Simulation summary

Task: estimate the DFT-PBEsol result for a slab model of the (100) surface of YTi$_2$Ir$_2$ (roughly 8 angstroms thick, using the ordered phase's crystallographic axes, outermost iridium atoms replaced by cobalt).
Answer: computed band gap 0.00 eV

Task: estimate the v2-sregTM result for La$_3$Cu$_4$Zn$_7$ (C2/m).
Answer: density of states within about 0.4 eV of the Fermi energy 0.563 states/eV per atom